{"compound": "amorphous In-Ga-Zn oxide (In:Ga:Zn = 2:3:1)", "system": "O atom (neighbours Ga at 1.82 Å (which has 4 O), Ga at 1.93 Å (5 O), In at 2.19 Å (5 O), Zn at 2.31 Å (5 O); 2.58 Å from the defect) at an O vacancy (charge +2; the missing O was bonded to 2 In, 1 Ga and 1 Zn; nearest metals In at 2.3 Å, Zn at 2.3 Å, In at 2.9 Å, Ga at 2.9 Å and Ga at 3.4 Å), 1 eV broadening, energy scale calibrated to ZnO's measured peak", "method": "LAK with a full core hole on r2SCAN geometries", "remark": "not checked against measurements; a learned potential made the glass", "O K-edge XAS peak cross-section (1st of 2 peaks) [Mb]": 0.90, "peak absorption cross section at the oxygen K edge (2nd peak out of 2) [Mb]": 0.91}
{"compound": "amorphous In-Ga mixed oxide with a molar In-to-Ga ratio of 3:1", "system": "O atom (neighbours Ga at 1.86 Å (which has 4 O), In at 2.07 Å (6 O), In at 2.09 Å (6 O); 2.92 Å from the defect) at an O vacancy (charge +2; the missing O was bonded to 4 In; nearest metals In at 2.5 Å, In at 2.6 Å, In at 2.7 Å, In at 2.8 Å and Ga at 2.9 Å), spectrum broadened by 1 eV, photon energies calibrated using the experimental ZnO peak", "method": "LAK with a full core hole on r2SCAN geometries", "remark": "not checked against measurements; a learned potential made the glass", "O K-edge XAS peak cross-section (1st of 2 peaks) [Mb]": 0.96, "peak absorption cross section at the oxygen K edge (2nd peak out of 2) [Mb]": 0.68}
{"compound": "a-InGaZnO4 at a low density of 4.75 g/cm³", "system": "O atom (neighbours Ga at 1.83 Å (which has 4 O), Zn at 1.98 Å (4 O), In at 2.09 Å (5 O)), quenched sample no. 7, free of defects, convolved with a 1 eV broadening function, energies calibrated on the observed peak of ZnO", "method": "r2SCAN with a full core hole", "remark": "not checked against measurements; a learned potential made the glass", "O K-edge XAS peak cross-section (1st of 3 peaks) [Mb]": 1.06, "peak absorption cross section at the oxygen K edge (2nd peak out of 3) [Mb]": 0.67, "O K-edge XANES intensity at the top of peak 3 of 3 (as a cross section) [Mb]": 0.43}
{"compound": "amorphous In-Ga mixed oxide with a molar In-to-Ga ratio of 1:2", "system": "O atom (neighbours Ga at 1.83 Å (which has 5 O), Ga at 1.90 Å (5 O), In at 2.23 Å (6 O)), quenched sample no. 8, free of defects, convolved with a 1 eV broadening function, energies calibrated on the observed peak of ZnO", "method": "r2SCAN with a full core hole", "remark": "not checked against measurements; a learned potential made the glass", "O K-edge XAS peak cross-section (1st of 3 peaks) [Mb]": 0.85, "peak absorption cross section at the oxygen K edge (2nd peak out of 3) [Mb]": 1.07, "O K-edge XANES intensity at the top of peak 3 of 3 (as a cross section) [Mb]": 0.97}
{"compound": "amorphous In-Ga oxide (In:Ga = 2:1)", "system": "O atom (neighbours In at 2.04 Å (which has 5 O), In at 2.15 Å (6 O), In at 2.31 Å (6 O)), defect-free, quenched sample 3, 1 eV broadening, energy scale calibrated to ZnO's measured peak", "method": "r2SCAN with half a core hole", "remark": "not checked against measurements; a learned potential made the glass", "O K-edge XAS peak cross-section (1st of 3 peaks) [Mb]": 1.24, "peak absorption cross section at the oxygen K edge (2nd peak out of 3) [Mb]": 0.80, "O K-edge XANES intensity at the top of peak 3 of 3 (as a cross section) [Mb]": 0.79}
{"compound": "amorphous indium gallium zinc oxide with an atomic ratio of In:Ga:Zn = 1:2:1", "system": "O atom (neighbours Ga at 1.94 Å (which has 5 O), Zn at 2.09 Å (4 O), In at 2.23 Å (6 O), In at 2.38 Å (6 O)), quenched sample no. 7, free of defects, convolved with a 1 eV broadening function, energies calibrated on the observed peak of ZnO", "method": "r2SCAN with half a core hole", "remark": "not checked against measurements; a learned potential made the glass", "O K-edge XAS peak cross-section (1st of 3 peaks) [Mb]": 1.09, "peak absorption cross section at the oxygen K edge (2nd peak out of 3) [Mb]": 0.86, "O K-edge XANES intensity at the top of peak 3 of 3 (as a cross section) [Mb]": 1.14}
{"compound": "amorphous In-Zn mixed oxide with a molar In-to-Zn ratio of 2:1", "system": "O atom (neighbours In at 2.08 Å (which has 5 O), In at 2.15 Å (6 O), In at 2.19 Å (6 O), In at 2.23 Å (6 O)), quenched sample no. 4, free of defects, convolved with a 1 eV broadening function, energies calibrated on the observed peak of ZnO", "method": "r2SCAN with a full core hole", "remark": "not checked against measurements; a learned potential made the glass", "O K-edge XAS peak cross-section (1st of 2 peaks) [Mb]": 1.13, "peak absorption cross section at the oxygen K edge (2nd peak out of 2) [Mb]": 0.74}
{"compound": "amorphous In-Ga mixed oxide with a molar In-to-Ga ratio of 1:5", "system": "O atom (neighbours Ga at 1.98 Å (which has 6 O), In at 2.11 Å (5 O), In at 2.12 Å (5 O)), quenched sample no. 7, free of defects, convolved with a 1 eV broadening function, energies calibrated on the observed peak of ZnO", "method": "r2SCAN with half a core hole", "remark": "not checked against measurements; a learned potential made the glass", "O K-edge XAS peak cross-section (1st of 5 peaks) [Mb]": 0.73, "peak absorption cross section at the oxygen K edge (2nd peak out of 5) [Mb]": 0.97, "O K-edge XANES intensity at the top of peak 3 of 5 (as a cross section) [Mb]": 0.97, "O K-edge XAS peak cross-section (peak 4 of 5) [Mb]": 0.90, "O K-edge XAS peak cross-section (peak 5 of 5) [Mb]": 0.45}